DFT results

Formula & Symmetry & Functional & Result \\
\hline
LaYC4 & C2/m & r²SCAN & bare intraband plasma frequency ħω_p 5.85 eV; minimum unscreened plasma energy over polarizations 5.29 eV; lowest plasmon energy 3.17 eV; optical transparency window width ΔE above the plasmon 0.00 eV; plasmonic figure of merit −ε′/ε″ at 633 nm 5.4; total solar absorptance of an opaque surface 23 % \\
Hf2Pt3Au & P4mm, tetragonal & r²SCAN & bulk modulus B 200 GPa \\
SrLaFe2O6 & P21/m & r²SCAN+U & E_form -2.54 eV per atom \\
Zr3Cu2Ga4 & C2/m & r²SCAN & R at λ = 450 nm 42 %; R at λ = 550 nm 47 %; R at λ = 633 nm 47 %; R at λ = 650 nm 48 % \\